| formula | symmetry | theory | remark | result |
|---|---|---|---|---|
| Al2Ca2SiO7 | P2_1 | DFT-r2SCAN | signs depend on the cell's orientation | piezoelectric modulus d14 -0.8 pC/N; piezoelectric modulus d16 1.2 pC/N; piezoelectric modulus d21 -0.5 pC/N; piezoelectric modulus d22 -0.4 pC/N; piezoelectric modulus d23 0.2 pC/N; piezoelectric modulus d25 3.8 pC/N |
| Zn4MnTe5 | Cm | r2SCAN+rVV10 and PBEsol+U | signs depend on the cell's orientation | piezoelectric modulus d11 -0.7 pC/N; piezoelectric modulus d12 0.5 pC/N; piezoelectric modulus d13 0.3 pC/N; piezoelectric modulus d15 -0.6 pC/N; piezoelectric modulus d24 1.1 pC/N; piezoelectric modulus d26 0.5 pC/N |